Calculations on the reaction Ru(EtCp)2 → C14H17Ru* + H* (by C-H scission, on the surface's metal atoms; Ru(EtCp)2 = bis(ethylcyclopentadienyl)ruthenium) at a full inhibitor layer of 1-octanethiol (bound by OctSH → C8H17S* + ½ H2; 5.6 per nm²) on bare TiN(100) (1.78 nm² cell, gas at 10 Pa) with transition-state theory on optB88-vdW//r2SCAN+rVV10 (remark: not checked against measurements; from a constrained structure, not a true saddle; with estimated vibrations) yield a log10 of the reaction probability per collision (250 °C) of -66.9.